Simulation summary

## GaSbCl3I3 in P3
MACE-MPA-0+D3(BJ) (machine-learned potential) results
formation energy: -0.9 eV per atom

## InCuO in Aem2, -3% uniaxial strain along [100], other dimensions held
revPBE results
calculated band gap: 0.0 eV

## KScTi2O6 in Amm2
PBEsol results
hole mass (harmonic mean over directions): 1.695 m_e

## WSiC2 in P3m1
PBEsol results
volume: 11 Å³ per atom